{"formula": "BaSiTe3", "sg": "P-1, No. 2", "xc": "LDA", "effective mass of electrons [m₀]": 0.54}
{"formula": "VSn2S2Se4", "sg": "P3m1", "xc": "PBEsol+DMFT", "calculated bandgap energy [eV]": 0.00}